Calculated properties

[r2SCAN] Cl replacing Ni at the Σ9 (221) symmetric tilt boundary about [1-10] in CsCl-type NiAl, preferred segregation site, areal solute density 1/0.74 nm⁻²: r_min(Cl–Al) measured from the solute = 2.19 angstrom, r_min(Cl–Ni) measured from the solute = 2.30 angstrom, V_Vor(Cl solute) = 15.3 Å³